r2SCAN on HSE06 geometries predicts that the nitrogen-nitrogen pair (N_O–N_O) in bixbyite In2O3 (charge +3, spin 1/2, about C1 symmetry, nucleus: In with 5 O at 2.08 to 2.17 Å, 2.75 Å from the atom with the most spin) (remark: the isotropic part lacks core polarization) has an isotropic ¹¹⁵In hyperfine coupling a of 33.6 MHz and an axial ¹¹⁵In hyperfine coupling b (A∥ = a + 2b) of 2.85 MHz. PBEsol on HSE06 geometries gives the zinc-nitrogen pair (Zn_Ga–N_O) in monoclinic InGaZnO4 in P2/m (Ga and Zn ordered in rows, charge +1, spin 1/2, on the O site with 2 Ga and 2 Zn at a mean 1.99 Å, about Cs symmetry, nucleus: In with 6 O at 2.11 to 2.21 Å, 2.97 Å from the atom with the most spin) (remark: this charge is never the stable one; the isotropic part lacks core polarization) an isotropic ¹¹⁵In hyperfine coupling a of -38.5 MHz and an axial ¹¹⁵In hyperfine coupling b (A∥ = a + 2b) of -0.62 MHz.